Simulation summary

transition state for conversion of SiH2ClNH2 and NH3 into SiH2(NH2)2 and HCl by homogeneous vapor-phase protonolysis, on the singlet potential energy surface | ωB97X-D3(BJ) | length of the breaking Si–Cl bond 2.95 Å | Mayer bond index of the breaking Si···Cl bond 0.25 | length of the breaking H–N bond 1.08 Å | Mayer bond index of the breaking H···N bond 0.77 | distance between the Si and N atoms of the bond being made 1.86 Å | Mayer bond order of the forming Si-N bond 0.78
transition structure for gas-phase silyl-group transfer between InCl3 and Si2Cl6 to form In(SiCl3)Cl2 and SiCl4, on the singlet potential energy surface | ωB97X-D3(BJ) | distance between the Si and Cl atoms of the bond being made 2.14 Å | Mayer bond order of the forming Si-Cl bond 0.93
the transition state of the gas-phase addition MoO2Br2 + SiCl(CH3)3 → MoO(Si(CH3)3(O))Br2Cl, singlet path | ωB97X-D3(BJ) | length of the breaking Si–Cl bond 2.47 Å | Mayer bond index of the breaking Si···Cl bond 0.48 | distance between the Mo and Cl atoms of the bond being made 2.48 Å | Mayer bond order of the forming Mo-Cl bond 0.65 | distance between the Si and O atoms of the bond being made 1.98 Å | Mayer bond order of the forming Si-O bond 0.48
gas-phase addition Mo((CH3)3CN)2Cl2 + SiH2Cl2 → Mo(SiH2ClNC(CH3)3)((CH3)3CN)Cl3 | ωB97X-D3(BJ) | internuclear distance R(Si-Cl) of the ruptured bond in the reaction product 4.06 Å | MBO(Si···Cl) for the cleaved bond in the product 0.00 | length of the new molybdenum–chlorine bond in the reaction product 2.37 Å | BO_Mayer(Mo–Cl) of the new bond in the product 1.07 | length of the new silicon–nitrogen bond in the reaction product 1.74 Å | BO_Mayer(Si–N) of the new bond in the product 0.96
transition state for gas-phase ligand exchange between WH(O)2Cl and SiH4 to give WH2(O)2 and SiH3Cl, on the singlet potential energy surface | ωB97X-D3(BJ) | distance between the Si and Cl atoms of the bond being made 2.37 Å | Mayer bond order of the forming Si-Cl bond 0.62